Calculated properties

When SiS2 (Ibam) is measured, the formation enthalpy is -250.6 kJ/mol (298 K). HSE06 predicts that SiS2 (I-42d) has a heat of formation of -0.72 eV/atom. r2SCAN+U, with independent particles predicts that Zr7Ti2O9 (P-62m) has a 365 nm k value of the film of 2.63 and a n_film(365 nm) of 2.01. r2SCAN gives Mo3O7F2 (C2) a heat of formation of -2.28 eV/atom. r2SCAN+rVV10 predicts that CsGaTe2 (cesium gallium telluride) (C2/c) has a K_0 of 21 GPa.